Calculated properties

Within SevenNet-l3i5 (machine-learned potential), CMo$_{2}$N$_{3}$Zr$_{2}$ (Imm2) (under uniaxial strain of -0.5% in the [010] direction) is found to have an energy relative to the unstrained cell of 0.285 meV/atom and a uniaxial stress, positive in tension of -1.605 GPa.
Within MACE-MPA-0 (machine-learned potential), Hg$_{2}$S$_{2}$Te$_{3}$Zn$_{3}$ (R3m) (under uniaxial strain of +1.5% in the [1$\bar{1}$00] direction) is found to have an energy relative to the unstrained cell of 0.817 meV/atom and a uniaxial stress, positive in tension of 0.602 GPa.
CdPb$_{2}$S$_{2}$Se$_{2}$Sn (Pm) ((100)-plane biaxial strain: +1.6%, cell clamped out of plane) was studied in MACE-MPA-0 (machine-learned potential), where its energy relative to the unstrained cell equals 2.017 meV/atom and its mean in-plane stress, positive in tension equals 0.586 GPa.
Within r2SCAN meta-GGA, Cu2HgSnTe4 (I-42m) (-1.2% uniaxial strain along [001]) is found to have an energy relative to the unstrained cell of 0.479 meV/atom and a uniaxial stress, positive in tension of -0.439 GPa.
Cu$_{3}$Ti$_{2}$ (I4/mmm) (+0.5% (001) biaxial strain) was studied in r2SCAN meta-GGA (remark: doubtful), where its energy relative to the unstrained cell equals 0.380 meV/atom and its mean in-plane stress, positive in tension equals 0.683 GPa.
TaWMo2Co12 (P-6m2) (-1% biaxial strain in the (0001) plane) was studied in MACE-MPA-0 (machine-learned potential), where its energy relative to the unstrained cell equals 3.641 meV/atom and its mean in-plane stress, positive in tension equals -5.103 GPa.
Within DFT (PBEsol), BaCaNH (P63mc) (+2.4% uniaxial strain along [0001]) is found to have an energy relative to the unstrained cell of 2.177 meV/atom and a uniaxial stress, positive in tension of 1.649 GPa.
AlLaO$_{5}$Ti (C2/c) (+3% (001) biaxial strain) was studied in PET-MAD-S 1.6 (machine-learned potential), where its energy relative to the unstrained cell equals 17.18 meV/atom and its mean in-plane stress, positive in tension equals 6.965 GPa.
Within r2SCAN meta-GGA, C$_{2}$Ge$_{2}$TaTi$_{3}$ (Pmm2) (under uniaxial strain of -0.8% in the [001] direction) is found to have an energy relative to the unstrained cell of 0.807 meV/atom and a uniaxial stress, positive in tension of -2.035 GPa.
Within DFT (PBEsol), Ba$_{2}$BiO$_{6}$Ta (C2/m) (under uniaxial strain of -4.5% in the [010] direction) is found to have an energy relative to the unstrained cell of 16.14 meV/atom and a uniaxial stress, positive in tension of -7.312 GPa.
CoMo$_{15}$ (Pm$\bar{3}$m) (under uniaxial strain of +1.5% in the [111] direction) was studied in EAM (force field), where its energy relative to the unstrained cell equals 2.950 meV/atom and its uniaxial stress, positive in tension equals 4.013 GPa.
CO$_{6}$Si$_{2}$ (C2) ((001)-plane biaxial strain: +1.5%, cell clamped out of plane) was studied in DFT (PBEsol), where its energy relative to the unstrained cell equals 2.065 meV/atom and its mean in-plane stress, positive in tension equals 2.655 GPa.